1. Ag2Ni3F8 (C2/m): r2SCAN+U modulus of rigidity (G) 16.1 GPa, elastic modulus 44.8 GPa, Poisson's ratio (μ) 0.39, ρ 5.11 g/cc, modulus of hydrostatic compression 66.6 GPa, universal anisotropic index 1.2
2. Sr6NiIr (C2/m): r2SCAN+rVV10 modulus of rigidity (G) 11.5 GPa, elastic modulus 28.3 GPa, Poisson's ratio (μ) 0.23, ρ 3.96 g/cc, modulus of hydrostatic compression 17.2 GPa, universal anisotropic index 0.38